Computed values

According to RPBE, the (110) facet of ZnPb [Pm-3m, #221] (thickness t = 15.5 Å) (remark: doubtful: it includes the strain energy of another functional's geometry) has a surface energy of 0.21 J/m^2.
According to PBE+D3, substitutional phosphorus on the carbon site (PC) (site 3 of 5) in SnSi4C5 [P3m1, #156] (site fraction 1/15) (remark: doubtful) has a cell spin magnetic moment of 0.000 μB and a maximum local spin moment of 0.000 μB.
According to revTPSS, Zr2CS MAX phase has an electronic DOS in a window of about ±0.4 eV centered on the Fermi energy of 0.234 states/eV per atom.
At the AM05 level, Sn2Si3Ge3C2 [P3m1, #156] (remark: doubtful: it includes the strain energy of another functional's geometry) shows a formation energy from the elements of 0.45 eV per atom.
At the DFT-PBE level, GeSiN2O [Cm, #8] shows a lattice constant a of 5.674 Å, a length of lattice vector b of 9.167 Å, a c-axis lattice parameter of 5.034 Å, a density of 3.672 g/cm^3, an average distance from each atom to its closest neighbor of 1.721 Å and a β (conventional cell) of 90.52 °.
At the DFT-PBEsol level, the (11-20) facet of GaAlN2 [P3m1, #156] (thickness t = 4.7 Å) shows a VBM depth below vacuum of 5.52 eV.
At the DFT-HSE06 level, the (010) facet of ZnTiO3 [Pna2_1, #33] (thickness t = 10.2 Å) shows an E_vac − E_CBM of 3.49 eV.
At the DFT-PBE level, Ni2GeSi [Pmc21] shows an electronic DOS in a window of about ±0.2 eV centered on the Fermi energy of 0.274 states/eV per atom, a modulus of rigidity (Hill average) of 70.40 GPa and a VRH-averaged elastic modulus E of 182.5 GPa.